Calculated properties

orthorhombic Hf2ZrTi2N5 in Imm2, #44, +0.8% (100) biaxial strain / DFT-LDA / volume: 10.7 Å³/atom
tetragonal Ca2TiNbO6 in P4/mmm, #123 / DFT (PBEsol) / crystal density: 4.387 g/cm³ / ⟨dNN⟩: 2.084 Å / lattice constant a: 3.914 Å / lattice constant c: 7.830 Å / ⟨d⟩ from the Ca site to its 12 NNs: 2.772 Å
lithium niobate-type TiFeO3 / DFT-LDA (remark: not the ground state) / total magnetic moment per atom: 0.80 Bohr magnetons per atom
Ca3SnI8 in P3m1 / HSE06@PBE / computed VBM–CBM gap: 2.73 eV